First-principles data

When the (010) surface of HfTiMo2C4 (space group C2/m) (4.7 Å film) is calculated with r2SCAN meta-GGA (remark: doubtful: it includes the strain energy of another functional's geometry), the surface energy per unit area is 3.19 J/m².